| Formula | Symmetry | Method | Bulk modulus [GPa] |
|---|---|---|---|
| orthorhombic titanium niobium vanadium boride (Ti₂NbV₂B₆) | Cmmm | r²SCAN | 262 |
| orthorhombic IrPS | Pca2₁ | r²SCAN | 201 |
| cubic Sc-Ga compound ScGa₇ | Fm-3m | r²SCAN | 69 |
| cubic Zr-Mo-Cu compound Zr₂MoCu | Fm-3m | r²SCAN | 143 |
| MnTi5Se10 | P-1 | r²SCAN | 44 |
| triclinic Mn₃TeO₈ | P1 | r²SCAN+U | 182 |
| tetragonal Sr-Al compound SrAl₁₂ | I4/mmm | r²SCAN | 74 |
| monoclinic Ba-Al-Sn compound Ba₂AlSn₃ | Cm | r²SCAN | 37 |
| CaAl12Si4O27 | P-3 | r²SCAN | 225 |
| hexagonal Hf₄SnC₂S | P-6m2 | r²SCAN | 160 |
| tetragonal Ga₂SiSe | I-42d | r²SCAN | 64 |
| monoclinic Ca-Rh-In compound Ca₂Rh₂In | C2/c | r²SCAN | 71 |